DFT results

When β-PtO2 [Pnnm] (+2.4% (001) biaxial strain, out-of-plane dimension fixed) is calculated with PET-OMat-S (machine-learned potential), the lowest Γ-point phonon frequency excluding acoustic modes (imaginary reported as negative) is 159.2 cm⁻¹.
When YbH2 [Pnma] is calculated with PBEsol, the lowest Γ-point phonon frequency excluding acoustic modes (imaginary reported as negative) is 72.24 cm⁻¹ and the average high-frequency dielectric constant is 4.803.
When ordered NaMg0.5Zn0.5As [P-4m2] (+2% (001) biaxial strain, out-of-plane dimension fixed) is calculated with PET-MAD-S 1.6 (machine-learned potential), the lowest Γ-point phonon frequency excluding acoustic modes (imaginary reported as negative) is 91.42 cm⁻¹.
When CdSnSTe [R3m] is calculated with PET-OMat-S (machine-learned potential), the lowest Γ-point phonon frequency excluding acoustic modes (imaginary reported as negative) is 42.62 cm⁻¹.
We ran PET-OMAD-S (machine-learned potential) on SiWO5 [Pm] and found that its lowest Γ-point phonon frequency excluding acoustic modes (imaginary reported as negative) is 134.4 cm⁻¹.
We ran r2SCAN on GeC [P3m1] and found that its lowest Γ-point phonon frequency excluding acoustic modes (imaginary reported as negative) is 106.2 cm⁻¹.
We ran vdW-DF2 on ordered Al0.5Ga0.5Sb0.5As0.5 [Pmm2] and found that its lowest Γ-point phonon frequency excluding acoustic modes (imaginary reported as negative) is 65.90 cm⁻¹.
We ran PBE on rutile ZnF2 [P42/mnm] (+2.4% biaxial strain in the (001) plane) and found that its lowest Γ-point phonon frequency excluding acoustic modes (imaginary reported as negative) is 84.41 cm⁻¹.